| Crystal | Space group | Case | Method | Theoretical minimum vertical band gap [eV] |
|---|---|---|---|---|
| (010) monoclinic Ga2S2Te surface | Cc, #9 | 10.4 Å film | HSEsol | 1.708 |